First-principles data

Within PBEsol, PdTe2 in P-3m1 is found to have a lowest optical phonon frequency at Γ (imaginary shown as negative) of 75.56 cm-1.
C1 N2 Nb1 Zr2 in I4mm was studied in PET-OMat-S (machine-learned potential), where its lowest optical phonon frequency at Γ (imaginary shown as negative) equals 155.2 cm-1.
Within RPBE+D4, wurtzite AlN in P63mc is found to have a lowest optical phonon frequency at Γ (imaginary shown as negative) of 233.6 cm-1 and an average ε∞ of 4.469. In the lab, it shows an electronic permittivity of 4.6.
Pt2 S6 Sn1 in P-31m (+2% (0001) biaxial strain, out-of-plane dimension fixed) was studied in PBE+D3(BJ), where its lowest optical phonon frequency at Γ (imaginary shown as negative) equals 84.12 cm-1.
Al1 Ga2 N4 Sc1 in P-42m (8 GPa) was studied in PBEsol, where its lowest optical phonon frequency at Γ (imaginary shown as negative) equals 181.2 cm-1 and its average ε∞ equals 5.906.
Ga3 La1 N6 Sc2 in P3m1 was studied in PET-MAD-S 1.6 (machine-learned potential), where its lowest optical phonon frequency at Γ (imaginary shown as negative) equals -138.2 cm-1.
Within PET-MAD-S 1.6 (machine-learned potential), lithium bismuthate (LiBiO3) in P2_1/c (with the lattice vectors of LiNbO3) is found to have a lowest optical phonon frequency at Γ (imaginary shown as negative) of 55.54 cm-1.
hexagonal zinc sulfide ((10-10) in-plane biaxial strain of +0.75%) was studied in PBEsol, where its lowest optical phonon frequency at Γ (imaginary shown as negative) equals 70.10 cm-1, its average ε∞ equals 5.998 and its orientationally averaged refractive index in the long-wavelength limit equals 2.449. Measurements on unstrained ZnS (F-43m) find a refractive index of 2.26 (infrared ATR crystal). Measurements on unstrained ZnS (cubic, F-43m) find an electronic permittivity of 5.13.
Within SevenNet-0 (machine-learned potential), Ce2 O8 Si1 Sn1 in I-4m2 is found to have a lowest optical phonon frequency at Γ (imaginary shown as negative) of 77.26 cm-1.
cubic lanthanum aluminate ((001) in-plane biaxial strain of -1%) was studied in PET-MAD-S 1.6 (machine-learned potential), where its lowest optical phonon frequency at Γ (imaginary shown as negative) equals 158.2 cm-1.
B1 Mg6 N1 Zn2 in P4/mmm was studied in MACE-MPA-0 (machine-learned potential), where its lowest optical phonon frequency at Γ (imaginary shown as negative) equals 70.24 cm-1.
Al4 Au4 Ba1 Ti1 in P4mm was studied in PET-OMat-S (machine-learned potential), where its lowest optical phonon frequency at Γ (imaginary shown as negative) equals 28.33 cm-1.